* BaY2In3 [P4/mmm, #123]: PBE net magnetization 0.0 μB/atom
* Cs3TaSe4 [Pnma, #62]: r²SCAN+rVV10 net magnetization 0.0 μB/atom
* Na2MgS2 [P3m1]: r²SCAN+rVV10 net magnetization 0.0 μB/atom
* Ruddlesden-Popper Rb2CdCl4: r²SCAN+rVV10 net magnetization 0.0 μB/atom
* Ra2Ba2Pd11Cd2 [R-3m]: r2SCAN net magnetization 0.0 μB/atom
* AgCuI2 [I-42d]: r²SCAN+rVV10 net magnetization 0.0 μB/atom
* Nb2HSe4 [Pmma, #51]: r2SCAN net magnetization 0.1 μB/atom
* Y2ThTe3 [Immm, #71]: r²SCAN+rVV10 net magnetization 0.0 μB/atom